Simulation summary

interfacial C dangling bond (Si₃ back-bonds) at nitrided SiO2 on polar 4H-SiC, 1.0 Å into the 4H-SiC from interface 2, the C face, (000-1), of 4H-SiC against nitrided SiO2 | HSE06 (remark: one site in one model; shallow levels aren't counted) | stable charge with the Fermi level at the VBM of 4H-SiC: 0.00 e | stable charge with the Fermi level at the CBM of 4H-SiC: -1 e